Calculations on delafossite CuO2Sc in R-3m, #166 with r2SCAN meta-GGA (remark: no self-trapped carrier was found) yield an EST (hole) of 0.00 eV. Calculations on Cu2S2SiTe2Zn in C2, #5 with r2SCAN meta-GGA (remark: no self-trapped carrier was found) yield an EST (hole) of 0.00 eV. With r2SCAN meta-GGA, we obtain for LiBaN in Pnma (remark: no self-trapped carrier was found) an EST (hole) of 0.00 eV. Calculations on As4MgSi2Zn in I-4, #82 with r2SCAN meta-GGA (remark: no self-trapped carrier was found) yield an EST (hole) of 0.00 eV.